Computed values

Within optB88-vdW, a (0001)-oriented surface of Ca₃Sn in P6₃/mmc (film 11.1 angstroms in thickness) is found to have an electronic density of states near the Fermi level (within about 0.2 eV) of 0.751 states/eV per atom.

MgIn₆Sn₂ in P3̄m1 was studied in mTASK (remark: doubtful), where its electronic density of states near the Fermi level (within about 0.2 eV) equals 0.345 states/eV per atom.

Within PBEsol, a (112̄0)-oriented surface of Pd₃Au₂In₂Sn in R3m (film 4.4 angstroms in thickness) (remark: doubtful) is found to have an electronic density of states near the Fermi level (within about 0.2 eV) of 0.587 states/eV per atom.

A (110)-oriented surface of CaSc₄Ni₅ in P4/mmm (film 9.0 angstroms in thickness) was studied in HSE06, where its electronic density of states near the Fermi level (within about 0.2 eV) equals 0.494 states/eV per atom.